First-principles data

## AgNCO (R-3), cobalt dopant on a silver site, 8.33% Co-doped
r²SCAN+rVV10 results
total spin magnetic moment of the cell: 2 μB
maximum atom-resolved spin moment: 1.867 μB